Simulation summary

Task: estimate the PBEsol on r2SCAN geometries result for Mo substituting for Ni at the (112) antiphase boundary in NiAl (nickel monoaluminide) [Pm3̄m] (R = 1/2[111̄]) (remark: not checked against measurements).
Answer: ΔE_seg (site adjacent to the fault plane, nearest position, negative = segregation favored) -0.501 eV

Q: What does r2SCAN+rVV10 give for HNMe2 adsorbed on dried amorphous SiO2, with strained, exposed Si and 1.4 free OH per nm² (coverage 0.69 per nm², intact) (remark: one small patch, and a learned potential made the glass; the surface is metastable, as it has a lower form)?
A: The distortion energy of the surface on adsorption is 1.05 eV, the deformation energy of the adsorbate is 0.08 eV, the adsorbate-surface interaction energy relative to the deformed fragments is -3.12 eV and the nonlocal correlation contribution to the adsorption energy (dispersion) is -0.25 eV.

Q: What does ωB97M-V/SMD//B3LYP-D4 give for the aqueous cleavage of the Sn-O bond of Sn(OH)3-OSn(OH)2CH3 (a cluster model of a tin-oxo resist) by H2O2 (keeping its O-O bond) (pathway with the entering group first bound to the metal, at 1 M etchant with 3 more explicit waters) (remark: this method missed its lab check; includes the metal's uptake of water; the metal may hold too few waters; forms with a further bridge, which can be much lower, were left out)?
A: The relative Gibbs energy of the pre-reactive complex (25 °C, separated reactants as zero) is -38.3 kJ mol⁻¹, the activation free energy from the separated reactants to the first transition state (Sn–O bond formation) at 25 °C is -5.7 kJ mol⁻¹, the Gibbs energy change at 25 °C from the separated reactants to the first intermediate (bond uncleaved, metal bearing a new group other than water) is -38.3 kJ mol⁻¹, the G_rel of the 2nd TS (2 H transfers, T = 25 °C, zero at isolated reactants) is -23.1 kJ mol⁻¹, the ΔG of the second intermediate vs. separated reactants (bond intact, new ligand other than H2O on the metal, 25 °C) is -32.6 kJ mol⁻¹ and the Gibbs energy ΔG of the post-reactive complex relative to the reactants at infinite separation (25 °C) is 16.0 kJ mol⁻¹.

Task: estimate the r2SCAN+rVV10 result for the reaction Hf(NO3)4 → HfN4O11* + O* (in which further bonds part too) on clean ruthenium (0001) surface (surface cell area 1.01 nm²) (remark: not checked against measurements; other bonds change too).
Answer: reaction energy to the adsorbed products, relative to the separated reactants -7.15 eV

Q: What does CCSD(T)//ωB97X-D3(BJ) give for the gas-phase dissociative electron attachment e⁻ + AlMe2(OH) → AlMe(OH) + CH3⁻ (remark: not checked against measurements)?
A: The thermodynamic threshold energy at 0 K is 3.47 eV.

Q: What does transition-state theory on rev-vdW-DF2//r2SCAN+rVV10 give for the reaction [C4H9S]* + HfCl4 → Cl* + [C4H9S]HfCl3 at a full inhibitor layer of butanethiol (bound by BuSH + OH* → C4H9S* + H2O; 5.6 per nm²) on Cu2O(100) with 5.6 bridging OH per nm² (a model of copper's native oxide) (1.43 nm² cell, gas at 10 Pa) (remark: not checked against measurements; from a constrained structure, not a true saddle; with estimated vibrations)?
A: The Arrhenius activation energy of the reaction from the adsorbed state at 250 °C is 3.96 eV, the lg(k/s⁻¹) for the reaction starting from the adsorbed state, 250 °C is -25.6 and the lg of the reactive collision probability at the surface at 250 °C is -40.5.

Q: What does r2SCAN+rVV10 on rev-vdW-DF2 geometries give for an ordered monolayer of the carboxylic acid C7H6O2 (R-COOH → RCOO* + ½ H2, R = phenyl) on bare Cu(100) substrate (5.26 × 10¹⁴ molecules/cm², 2 per cell) (remark: not checked against measurements)?
A: The reaction energy per molecule relative to the uncoated surface and gas-phase molecules (negative = favorable) is -1.56 eV and the Φ_bare is 4.66 eV.

Task: estimate the r2SCAN+rVV10 result for the reaction Si-N + HF → Si-F + H-N of one molecule with one Si-N bond in hydrogenated amorphous silicon carbonitride (SiCN:H) with 21% H (modelled as Si46N32C26H28) (at one 1.79 Å bond picked as typical, with the attacked Si bonded to 3 N and 1 C, and the leaving N to 3 Si at angles of 116° and 120° to the bond) (remark: not checked against measurements; the glass is a bond-switching model; this glass's gap and easiest reactions may be those of defects).
Answer: pre-reactive complex energy relative to the separated reactants (free molecule and empty glass) -0.75 eV

Q: What does PBE0-D4//rev-vdW-DF2 give for solid Mo(C16H20)H2 (C16H20 has SMILES CC(C)(c1ccc[cH-]1)C(C)(C)c1ccc[cH-]1) (crystalline molecular solid, C2/c symmetry, primitive-cell Z = 4) (remark: the same calculation in rev-vdW-DF2 missed its lab check on differences between like compounds)?
A: The sublimation energy excluding zero-point and thermal contributions is 107.3 kJ mol⁻¹, the latent heat of sublimation at 298 K, estimated by subtracting 2RT from the static energy is 102.3 kJ mol⁻¹ and the D4 dispersion correction to the static sublimation energy is 111.5 kJ mol⁻¹.

Task: estimate the scalar-relativistic ωB97M-V result for the N + Au system (two neutral atoms in free space) (energies in the center-of-mass system, collision at zero impact parameter, lowest state found) (remark: not checked against measurements).
Answer: minimum approach distance at an energy of 1000 eV 0.475 angstrom and minimum approach distance at an energy of 3000 eV 0.3186 angstrom

Q: What does HSE06 give for a vacancy of Ga next to a vacancy of P in zinc-blende GaP [F-43m] (charge -3, spin 1/2, about Cs symmetry, nucleus: P with 4 Ga at 2.35 to 2.41 Å, 2.41 Å from the atom with the most spin) (remark: the isotropic part lacks core polarization)?
A: The ³¹P Fermi contact hyperfine constant is 150 MHz and the ³¹P anisotropic hyperfine coupling constant b (A∥ = a + 2b) is 14.5 MHz.

Task: estimate the r2SCAN+rVV10 result for an unsupported 7-cation-layer HfO₂ (101) slab cleaved from the centrosymmetric orthorhombic Pbcn phase (indices in the a, b, c = 4.9, 5.7, 5.2 Å setting, adsorbate-free) (remark: not checked against measurements; the k-mesh can miss a band edge).
Answer: χ (from bulk CBM, face with higher E_vac) 1.75 eV and electron affinity from the bulk CBM at the surface with the lower vacuum level 1.44 eV